tetragonal Ca5Ag3 (#140), at the r2SCAN equilibrium geometry
functional: HSE06 + Boltzmann transport with a constant mean free path
remark: the same calculation in r2SCAN missed its lab check
ordinary weak-field Hall coefficient at 295 K (negative if electron-like) (field along a): -7.69 ×10⁻¹⁰ m³/C
ordinary weak-field Hall coefficient at 295 K (negative if electron-like) (field along c): 0.067 ×10⁻¹⁰ m³/C
ordinary weak-field Hall coefficient at 295 K (negative if electron-like) (averaged over directions): -5.10 ×10⁻¹⁰ m³/C

gaseous [Ti(OH)4]2
functional: PBE0-D3(BJ)
dipole moment: 2.48 D
HOMO energy: -8.52 eV
calculated HOMO-LUMO gap: 6.84 eV
zero-point energy: 283.7 kJ/mol
standard entropy at 298 K: 546 J/(mol K)
harmonic wavenumber of the strongest infrared band: 767 cm-1

atomic Br adsorbed on Si-terminated TaSi2(10-12)
functional: r2SCAN+rVV10//rev-vdW-DF2
remark: the same calculation in rev-vdW-DF2 missed its lab check
adsorption energy (negative if bound): -3.28 eV
formation energy (against HBr(g) and H2(g)): -1.59 eV

aqueous cleavage of the In-O bond of In(OH)2(H2O)-OZn(OH)(H2O)2 (a cluster model of an oxide of In, Ga, Zn or Sn, such as IGZO or ITO) by HF with H3O⁺, 3 additional explicit water molecules, 1 M preassociated etchant, incoming ligand binds to the metal first
functional: r2SCAN-D4/SMD//B3LYP-D4
remark: this method missed its lab check; in ωB97M-V/SMD it lies below a neighboring minimum, so is no barrier from that side; includes the metal's uptake of water; the metal may hold too few waters; forms with a further bridge, which can be much lower, were left out
Gibbs energy of the third transition state relative to the separated reactants (In-O breaks, 25 °C): -76.2 kJ/mol

H-terminated 4H-SiC(0001) (one H per surface Si atom), reaction Si-H* + MoOCl4 → Si-Cl* + MoHOCl3, A = 0.98 nm², P = 10 Pa
functional: transition-state theory on HSE06-D3(BJ)//r2SCAN+rVV10
remark: r2SCAN+rVV10 missed its lab check on sticking probabilities; an electron probably moves on adsorption; on the hexagonally stacked one of this polytype's two terraces; with estimated vibrations
log10 of the net rate per site in s⁻¹, ignoring competing reactions (150 °C): -14.5
log10 of the net rate per site in s⁻¹, ignoring competing reactions (250 °C): -11.8
log10 of the net rate per site in s⁻¹, ignoring competing reactions (350 °C): -10.0
log10 of the net rate per site in s⁻¹, ignoring competing reactions (450 °C): -8.6

cubic MgO (#225), Li_Mg, Δμ_i = 0 for all elements, relative to the elemental phases
functional: rev-vdW-DF2 with HSE06 band edges
remark: not checked against measurements
formation energy with Fermi level in mid gap: 1.47 eV
most stable charge with Fermi level in mid gap: -1 e

bare TiSi2(001) in the C54 phase, reaction Hf(NMe2)4 → C8H23HfN4* + H* (by C-H scission; Hf(NMe2)4 = tetrakis(dimethylamido)hafnium) at a full inhibitor layer of 3-hexyne (bound by hexyne → C6H9* + H*; 2.6 per nm²), A = 1.57 nm², P = 10 Pa
functional: transition-state theory on rev-vdW-DF2//r2SCAN+rVV10
remark: not checked against measurements; the slab has a lower form; with estimated vibrations
Arrhenius activation energy of the reaction from the adsorbed state (250 °C): 1.57 eV
log10 of the rate constant of the reaction from the adsorbed state in s⁻¹ (250 °C): -7.0
log10 of the reaction probability per collision (250 °C): -22.0

HfZrO4 (P-1), W on Hf's site, an ordered alloy
functional: HSE06
remark: a charge may not be stable; the carriers may be the host's own
lowest stable charge: -2 e

Si(111) with one H bonded to every outermost Si atom, etch step (*Si)SiF3 + HCl(g) → *SiH + SiClF3(g) (HCl breaking the last Si-Si back bond; once the site has reacted with 2 HF), 1.15 nm² surface cell
functional: r2SCAN+rVV10
remark: other bonds change too
zero-point correction to the activation barrier (from the adsorbed state): -0.04 eV
zero-point correction to the transition-state energy (relative to the separated reactants): -0.01 eV

gaseous Zn(OAc), name: (acetato)zinc
functional: ωB97M-V//ωB97X-D3(BJ)
change in the cation's energy on relaxing from the neutral's geometry: -0.26 eV
change in the anion's energy on relaxing from the neutral's geometry (the anion is rearranged): -0.43 eV

hydrogenated amorphous silicon carbide (SiC:H) with 42% H (modelled as Si40C44H60), reaction Si-Si + H2 → Si-H + H-Si of one molecule with one Si-Si bond, at one 2.4 Å bond picked as typical, with the attacked Si bonded to 3 C and 1 Si, and the leaving Si to 1 H, 1 C and 2 Si at angles of 106°, 107° and 115° to the bond
functional: r2SCAN on r2SCAN+rVV10 geometries
remark: the same calculation in r2SCAN+rVV10 missed its lab check on reaction energies; the glass is a bond-switching model
reaction energy (from the free gas and the empty glass, negative if favourable): 0.95 eV

the reaction CNC(CH2)NC* → CH2CNC* + CN* on Ru(0001) precovered with 9.8 O per nm², 1.02 nm² cell
functional: harmonic transition-state theory on r2SCAN+rVV10//rev-vdW-DF2
remark: the same calculation in rev-vdW-DF2 missed its lab check on clean surfaces' barriers
log10 of the forward rate constant in s⁻¹ (200 °C): 1.2
log10 of the forward rate constant in s⁻¹ (300 °C): 3.5
log10 of the forward rate constant in s⁻¹ (400 °C): 5.1
log10 of the backward rate constant in s⁻¹ (300 °C, per site at unit coverages): 10.2